Computed values

## In-Ga-Zn oxide (amorphous, 2:3:1 metal atomic ratio), O atom (bonded to 1 In and 2 Ga; 2.86 Å from the defect) at an O vacancy holding one H (charge -1; as H on metal; the missing O was bonded to 2 In, 1 Ga and 1 Zn; nearest metals In at 1.5 Å, In at 1.8 Å, In at 2.6 Å, In at 2.8 Å and Ga at 3.4 Å)
LAK on r2SCAN geometries results
remark: such values missed their lab check; a learned potential made the glass; metals trap two of the electrons, and in HSE06 such forms are almost never as stable as charge +1
nuclear quadrupole coupling constant C_Q of ¹⁷O: 4.24 MHz